Q: What does LDA+U give for N substituting for O (2-fold site) in CsFeS2O8 [P-3] (4.17% N) (remark: not the ground state)?
A: The total magnetic moment per cell is 14 Bohr magnetons and the largest single-site spin moment (m_max) is 4.380 Bohr magnetons.

Q: What does WC give for an As substitutional on O (site 1 of 4) in MgNiP2O7 [C2] (on 1 of 21 sublattice sites)?
A: The total magnetic moment per cell is 7 Bohr magnetons and the largest single-site spin moment (m_max) is 1.646 Bohr magnetons.

Task: estimate the r2SCAN meta-GGA result for a Br substitutional on O (4-fold site) in BaSiP2O8 [C2/m] (on 1 of 24 sublattice sites).
Answer: total magnetic moment per cell 1 Bohr magnetons and largest single-site spin moment (m_max) 0.197 Bohr magnetons

Task: estimate the optPBE-vdW result for a Te substitutional on Cl (2-fold site) in TaOCl2Br [C2/m] (on 1 of 12 sublattice sites).
Answer: total magnetic moment per cell 1.002 Bohr magnetons and largest single-site spin moment (m_max) 0.465 Bohr magnetons

Task: estimate the rMS-RPBEl result for a neutral O interstitial in CaRuO4 [I41] (periodic cell with 24 atoms).
Answer: total magnetic moment per cell 0.000 Bohr magnetons and largest single-site spin moment (m_max) 1.071 Bohr magnetons

Task: estimate the DFT (PBEsol) result for the neutral H vacancy in a sheet of VSe2H (periodic cell with 48 atoms).
Answer: total magnetic moment per cell 1 Bohr magnetons and largest single-site spin moment (m_max) 0.245 Bohr magnetons

Task: estimate the r2SCAN meta-GGA result for a neutral Ga vacancy (site 2 of 3) in Ga3Al2N2P3 [Cm] (30-atom cell) (remark: doubtful: the moment doesn't fit the electron count, so bands are partly filled on this k-mesh).
Answer: total magnetic moment per cell 1.149 Bohr magnetons and largest single-site spin moment (m_max) 0.287 Bohr magnetons

Task: estimate the r2SCAN+rVV10 result for an Au substitutional on Mg (5-fold site) in Mg3BN3 [P4/mmm] (on 1 of 24 sublattice sites) (remark: doubtful).
Answer: total magnetic moment per cell 1 Bohr magnetons

Q: What does r2SCAN meta-GGA give for a Cl substitutional on O (next to 1 H and 1 Se) in KHSeO3 [P-1] (on 1 of 12 sublattice sites)?
A: The total magnetic moment per cell is 1 Bohr magnetons and the largest single-site spin moment (m_max) is 0.247 Bohr magnetons.

Q: What does AM05 give for the neutral O vacancy (next to 2 Hf and 1 Nb) in TiHf2NbO8 [Cmmm] (periodic cell with 24 atoms)?
A: The total magnetic moment per cell is 2 Bohr magnetons.

Q: What does r2SCAN+D3(BJ) give for As substituting for Te (6-fold site) in Te4O9 [R-3] (1 in 8) (remark: doubtful)?
A: The total magnetic moment per cell is 0.999 Bohr magnetons.

Q: What does DFT (PBEsol) give for a Sn substitutional on P (site 1 of 4) in Ga2PAs [Pm] (on 1 of 8 sublattice sites) (remark: doubtful)?
A: The total magnetic moment per cell is 0.332 Bohr magnetons and the largest single-site spin moment (m_max) is 0.050 Bohr magnetons.

Task: estimate the WC result for a Co substitutional on Pt (site 3 of 3) in PtS [P42/m] (12.5% Co doping).
Answer: total magnetic moment per cell 0.991 Bohr magnetons and largest single-site spin moment (m_max) 0.943 Bohr magnetons

Task: estimate the DFT (PBEsol) result for a Ti substitutional on Zn in zinc blende ZnTe (on 1 of 16 sublattice sites).
Answer: total magnetic moment per cell 2 Bohr magnetons and largest single-site spin moment (m_max) 1.488 Bohr magnetons

Q: What does r2SCAN+rVV10 give for a neutral O interstitial in KCr3O8 [P-1] (36-atom cell)?
A: The total magnetic moment per cell is 9 Bohr magnetons and the largest single-site spin moment (m_max) is 2.360 Bohr magnetons.

Task: estimate the vdW-DF-C09 result for a Br substitutional on Se (site 3 of 3) in In4Se3S [P3m1] (8.33% Br doping) (remark: doubtful: the moment doesn't fit the electron count, so bands are partly filled on this k-mesh).
Answer: total magnetic moment per cell 0.555 Bohr magnetons and largest single-site spin moment (m_max) 0.082 Bohr magnetons